PBEsol on r2SCAN+rVV10 geometries gives an orthorhombic (Pca2_1) Hf0.5Zr0.5O2(001) ferroelectric capacitor with O-terminated IrO2(100) electrodes at zero bias (8 cation planes thick, ordered alloy, rutile IrO2 strained to fit the film, abrupt single-domain model, polarization counted from cubic fluorite, with 1 O removed for each outermost cation at its top interface, polarized toward the top interface) (remark: not checked against measurements; some inner layers became tetragonal or distorted; an electrode reconstructed; the reference film became distorted at an interface; includes any change in the interface's reconstruction) a relative formation energy ΔE_f (stoichiometric interface as zero, O2 reservoir at 0 K, uncorrected) of 3.46 eV per O removed.